DFT results

We ran spin-polarised G0W0@HSE06 (with r2SCAN+U's spin-orbit coupling added) on rock-salt nickel oxide (start: HSE06) and found that its HSE06+G0W0 band gap with spin-orbit coupling is 5.00 eV, its exchange splitting of the conduction band minimum from G0W0 on top of HSE06 including spin-orbit coupling is 0.00 eV and its energy of the lowest unoccupied d state above the CBM (G0W0 on HSE06, with SOC) is 0.54 eV. We ran spin-polarised G0W0@HSE06 (with r2SCAN+U's spin-orbit coupling added) on Ba2MnTiO5 in Ima2, no. 46 (start: HSE06) and found that its HSE06+G0W0 band gap with spin-orbit coupling is 2.79 eV, its exchange splitting of the conduction band minimum from G0W0 on top of HSE06 including spin-orbit coupling is 0.00 eV and its energy of the lowest unoccupied d state above the CBM (G0W0 on HSE06, with SOC) is 0.19 eV. We ran spin-polarised G0W0@HSE06 (with r2SCAN+U's spin-orbit coupling added) on CuCr2O4 in I41/amd (start: HSE06) and found that its HSE06+G0W0 band gap with spin-orbit coupling is 2.69 eV, its exchange splitting of the conduction band minimum from G0W0 on top of HSE06 including spin-orbit coupling is 1.60 eV and its energy of the lowest unoccupied d state above the CBM (G0W0 on HSE06, with SOC) is 0.00 eV. We ran spin-polarised G0W0@HSE06 (with PBEsol+U's spin-orbit coupling added) on MgMn2SnO6 in R3, no. 146 (start: HSE06) and found that its HSE06+G0W0 band gap with spin-orbit coupling is 1.52 eV, its exchange splitting of the conduction band minimum from G0W0 on top of HSE06 including spin-orbit coupling is 1.08 eV and its energy of the lowest unoccupied d state above the CBM (G0W0 on HSE06, with SOC) is 0.00 eV.